Calculated properties

At the r²SCAN+rVV10 level, CuC4N3 in C2/c shows a magnetic moment per atom of 0.0 Bohr magnetons per atom. At the PBE level, BaAuSn in P-62m shows a heat of formation of -0.7 eV/atom. At the r²SCAN+U level, MnFeF6 in P4/mmm (remark: the magnetic order is undecided) shows a maximum magnetic moment on an individual atom of 4.12 Bohr magnetons, a spontaneous magnetization of 0.10 T, an abs(P(EF)) of 100 % and an energy of the lowest non-ferromagnetic order relative to the ferromagnetic state of -4 meV per magnetic atom. According to PBE, zinc tin diarsenide in Pna21 has a magnetic moment per atom of 0.0 Bohr magnetons per atom. According to r2SCAN, NaSrCdBi in F-43m has an incompressibility of 27 GPa. According to r2SCAN, Rh2InAl in Fm-3m has an incompressibility of 192 GPa. According to r²SCAN+D4, LiBi3O6 in R3 has a heat of formation of -1.3 eV/atom. At the r2SCAN level, Ba2AgFeO5 in P4/mmm shows a magnetic moment per atom of 0.0 Bohr magnetons per atom. According to r²SCAN+rVV10, potassium trichlorogermanate in P212121 has a mean atomic volume of 27 A^3/atom. According to r2SCAN, CuNb4N5 in P-6m2 (remark: the magnetic order is undecided) has a maximum magnetic moment on an individual atom of 0.18 Bohr magnetons, a spontaneous magnetization of 0.10 T, an abs(P(EF)) of 17 % and an energy of the lowest non-ferromagnetic order relative to the ferromagnetic state of 4 meV per magnetic atom. At the HSEsol level, BaZnGe2Se6 in P31 (non-spin-polarized) shows a heat of formation of -0.8 eV/atom. According to r2SCAN, KLuO2 in R-3m has a mean atomic volume of 15 A^3/atom.